## MnP-type MoAs
r2SCAN meta-GGA results
phonon-limited resistivity at room temperature along the most conductive direction (r2SCAN, with any spin-orbit correction): 46.22 μΩ·cm

## AgTaWO6 [Ima2], (010) slab
r²SCAN+rVV10 results
E_surf: 1.09 J/m²

## SrLa8Co4 [I4/m]
r2SCAN meta-GGA results
theoretical VBM–CBM gap: 0.00 eV

## BaCa2(AsO4)2 [R-3]
HSE06 hybrid DFT results
E_f: -2.34 eV/atom

## tetragonal LaVO4 [I4_1/amd]
r2SCAN meta-GGA results
density: 4.62 g/cm³
ΔE vs. competing phases: -172 meV/atom
energy of cohesion: 6.61 eV/atom

## AgZn2BO4 [Pc]
r²SCANh, of the electrons alone, at long wavelengths results
birefringence δ: 0.030
refractive index: 2.000

## CdMnAl4S8 [P-4]
r²SCAN+rVV10 results
volume: 21.9 Å³/atom

## Er3Au3Sb4 [I-43d], (110) surface
r²SCAN+rVV10 results
remark: may be polar
E_surf: 1.22 J/m²

## LaMnSbO6 [P-31c]
r2SCAN meta-GGA results
E_f: -2.43 eV/atom

## SrPdIn4 [Cmcm], (150) surface
r2SCAN meta-GGA results
E_surf: 0.74 J/m²

## Ta3Al [Pm-3n]
r2SCAN meta-GGA results
incompressibility: 186 GPa

## BaSbO2Cl [Cmcm]
AMSET (on HSE06's bands) results
μe in the photodiode: 10.7 cm² V⁻¹ s⁻¹
photodiode hole mobility μh: 2.1 cm² V⁻¹ s⁻¹